First-principles data

compound, space group, system, method, result
PtNi3Al4, Cmmm, +3% shear strain between [001] and [010], GGA-PBEsol, mean distance to the nearest neighbour 2.479 Å; shortest distance from Al to its first shell of neighbours 2.460 Å; longest distance from Al to its first shell of neighbours 3.103 Å
hexagonal-diamond germanium, P6_3/mmc, "+1% uniaxial strain along [11-20], other dimensions held", GGA-PBEsol, mean distance to the nearest neighbour 2.463 Å; shortest distance from Ge to its first shell of neighbours 2.463 Å; longest distance from Ge to its first shell of neighbours 2.477 Å
In2HfTaSi2, P-3m1, on the lattice of In2HfZrSi2, GGA-PBE, mean distance to the nearest neighbour 2.808 Å; mean distance from the Ta site to its 14 nearest neighbours 3.077 Å
SrAl4, I4/mmm, "+1.6% biaxial strain in the (100) plane, other dimensions held", GGA-PBEsol, mean distance to the nearest neighbour 2.814 Å; shortest distance from Sr to its first shell of neighbours 3.411 Å; longest distance from Sr to its first shell of neighbours 3.632 Å
CdZnGe2O6, R3, on the lattice of CdZnSn2O6, GGA-PBEsol, mean distance to the nearest neighbour 1.982 Å; mean distance from the Ge site to its 6 nearest neighbours 1.993 Å
SiTi, Fm-3m, "-1.5% biaxial strain in the (001) plane, other dimensions held", GGA-PBE, mean distance to the nearest neighbour 2.510 Å; shortest distance from Si to its first shell of neighbours 2.510 Å; longest distance from Si to its first shell of neighbours 2.548 Å
Ga3P2As, I-4m2, on the lattice of In3P2As, GGA-PBE, mean distance to the nearest neighbour 2.601 Å; mean distance from the Ga site to its 4 nearest neighbours 2.612 Å
CrMoO6, P2_1/m, "-2.25% biaxial strain in the (001) plane, other dimensions held", rev-vdW-DF2, mean distance to the nearest neighbour 1.704 Å; shortest distance from Mo to its first shell of neighbours 1.684 Å; longest distance from Mo to its first shell of neighbours 1.897 Å
zirconium disulfide, -, "two-dimensional crystal, +1.5% uniaxial strain along a shortest lattice vector, other dimensions held", LDA, mean distance to the nearest neighbour 2.527 Å; height between the outermost atoms 2.854 Å; shortest distance from Zr to its first shell of neighbours 2.527 Å; longest distance from Zr to its first shell of neighbours 2.537 Å
Ge2Si5C5, Cm, at 8 GPa, r²SCAN, mean distance to the nearest neighbour 1.809 Å
PZT 50/50, Pmm2, +3.38% shear strain between [100] and [001], GGA-PBE, mean distance to the nearest neighbour 2.024 Å; shortest distance from O to its first shell of neighbours 1.763 Å; longest distance from O to its first shell of neighbours 2.182 Å
V2S2SeTe, P3m1, on the lattice of Sn2S2SeTe, PBE+D3(BJ), mean distance to the nearest neighbour 2.518 Å; mean distance from the V site to its 6 nearest neighbours 2.574 Å